When Os at the In position in bixbyite In<sub>2</sub>O<sub>3</sub> (Ia-3, no. 206) (charge +2, spin 3/2, on the In site with 6 O at a mean 2.18 Å, about S6 symmetry, nucleus: In with 6 O at 2.11 to 2.24 Å, 3.86 Å from the atom with the most spin, mean of 6 alike) is calculated with HSE06 hybrid DFT (remark: the isotropic part lacks core polarization), the principal ¹¹⁵In hyperfine coupling constant of smallest magnitude is 8.24 MHz, the intermediate-magnitude principal value of the ¹¹⁵In hyperfine tensor is 8.29 MHz and the principal ¹¹⁵In hyperfine coupling constant of largest magnitude is 10.6 MHz.